DFT results

Crystal & Space group & Case & measured & Method & Remark & Result \\
\hline
Ca2Li2SiTe & No. 14 & - & - & r2SCAN & - & calculated band gap 0.76 eV \\
Ga5Os2Si & No. 35 & - & - & r2SCAN & - & net moment 0.00 μB/atom \\
KSi2P3 & No. 15 & - & - & r2SCAN & - & energy of formation -0.44 eV/atom \\
RuTi2Si & No. 225 & - & - & r2SCAN & - & largest atomic moment 0.68 μB; magnetisation 0.00 T; size of the spin polarisation at Fermi level 0.00 %; lead of parallel spins over the best other order -18 meV per magnetic atom \\
K2S2 & No. 64 & - & K2S2 (P-62m): density = 1.973 g/cm³ & r2SCAN+rVV10 & - & density 1.92 g/cm³; energy above competing phases 22 meV/atom; cohesive energy 3.10 eV/atom \\
BiP9 (001) surface & No. 14 & - & - & r2SCAN & - & surface energy 0.07 J/m2 \\
Al2RuNi & No. 225 & - & - & r2SCAN & - & density 7.11 g/cm³; energy above competing phases 45 meV/atom; cohesive energy 5.27 eV/atom; states at Fermi level 0.40 per eV per atom \\
Al5Co6Y7 & No. 31 & - & - & r2SCAN & - & shear modulus 38 GPa; Young's modulus 97 GPa \\
Ba12HfO20 & No. 139 & - & - & r2SCAN & - & shear modulus 40 GPa; Young's modulus 102 GPa \\
ZrRaS3 & No. 62 & - & - & DD-r2SCANH with spin-orbit coupling & - & excess of the least direct gap over the band gap by DD-r2SCANH 0.03 eV \\
AlNi2KO6 & No. 148 & - & - & r2SCAN+U & - & energy of formation -1.68 eV/atom \\
Bi4LiNa3O12 & No. 11 & - & - & r2SCAN+rVV10 & - & energy of formation -1.26 eV/atom \\
Sr5Tl4O7 & No. 11 & - & - & r2SCAN & - & density 7.08 g/cm³; energy above competing phases 25 meV/atom; cohesive energy 4.43 eV/atom \\
Y2WN4 & Pnma & (010) surface & - & r2SCAN & - & surface energy 1.32 J/m2 \\
Pb2AgBa2AsTe3 & No. 187 & - & - & r2SCAN+rVV10 & - & volume 33.9 Å³/atom \\
Au11Cu2K3 & No. 11 & - & - & PBEsol & - & volume 20.4 Å³/atom \\
Sn7Cs24As2Te23 (011) surface & No. 1 & - & - & r2SCAN & may be polar & surface energy 0.20 J/m2 \\
cubic PrH2 & - & NSP calculation & PrH2 (Fm-3m): density = 5.65 g/cm³ & r2SCAN & - & density 5.53 g/cm³; states at Fermi level 0.259 per eV per atom \\
orthorhombic LaInO3 & Pnma & - & - & HSE06 & - & calculated band gap 4.34 eV \\
Ba2C3 & Pnnm & - & - & r2SCAN+rVV10 & - & calculated least direct gap 0.35 eV \\
BaSc3Ru2Ge & P4/nmm & - & - & r2SCAN & - & calculated band gap 0.00 eV \\
ZnGeO3 & No. 148 & - & - & r2SCAN & - & energy of formation -1.74 eV/atom \\
Bi4GaGe4O18As & No. 2 & - & - & r2SCANh & - & calculated band gap with spin-orbit coupling 2.61 eV; density 6.18 g/cm³; energy above competing phases 62 meV/atom \\
K3Bi2(PO4)3 & C2/c & - & - & r2SCAN & - & density 4.79 g/cm³; energy above competing phases -9 meV/atom; cohesive energy 4.83 eV/atom \\